{"formula": "4H-SiC", "sg": "No. 186", "case": "O_i-Ti_Si pair, 4H polytype, charge -1, spin 1/2, on the quasi-cubic site of Si, about Cs symmetry, nucleus: C with 4 Si at 1.86 to 1.92 Å, 4.7 Å from the atom with the most spin", "xc": "HSE06 hybrid DFT", "remark": "this charge is never the stable one; sensitive to the k-mesh", "isotropic ¹³C hyperfine coupling a [MHz]": 24.5, "axial ¹³C hyperfine coupling b (A∥ = a + 2b) [MHz]": 0.97, "net spin on the atom (in its Voronoi cell) [electrons]": 0.012, "net s spin on the atom (in its PAW sphere) [electrons]": 0.003, "net p spin on the atom (in its PAW sphere) [electrons]": 0.005}
{"formula": "C", "sg": "No. 227", "case": "V_C-Sn_C pair, charge +1, spin 1/2, about C2h symmetry, nucleus: C with 4 C at 1.54 to 1.56 Å, 4.49 Å from the atom with the most spin, mean of 4 alike", "xc": "DD-PBE0 on HSE06 geometries", "isotropic ¹³C hyperfine coupling a [MHz]": 3.45, "axial ¹³C hyperfine coupling b (A∥ = a + 2b) [MHz]": 0.69, "net spin on the atom (in its Voronoi cell) [electrons]": 0.004}